HSE06 predicts that a neutral oxygen vacancy (V_O) (site 5 of 7) in PbFe₂P₄O₁₄ (space group No. 2) (42-atom supercell) (remark: not the ground state) has a calculated widest band gap in the vicinity of the Fermi level of 2.428 eV, a calculated gap between the highest occupied and lowest unoccupied levels of 2.428 eV, a total magnetic moment per cell of 20 μ_B and a largest on-site spin moment of 4.245 μ_B.
vdW-DF-C09 predicts that bismuth on the zirconium site (Bi_Zr) (site 1 of 2) in Zr₃TiO₈ (space group No. 65) (1 out of 6) has a calculated widest band gap in the vicinity of the Fermi level of 1.371 eV and a calculated gap between the highest occupied and lowest unoccupied levels of 0.000 eV.